Calculated properties

low-density non-crystalline InGaZnO$_{4}$ (mass density 4.75 g/cm³), Zn atom (neighbours O at 1.90, 1.98, 1.99 and 2.16 Å; nearest metal Ga at 2.83 Å), quenched sample no. 1, free of defects
functional: HSE06 ΔSCF on r2SCAN geometries
remark: not checked against measurements; a learned potential made the glass
Zn 2p chemical shift in binding energy, referenced to the average of all Zn sites in the defect-free film: -0.16 eV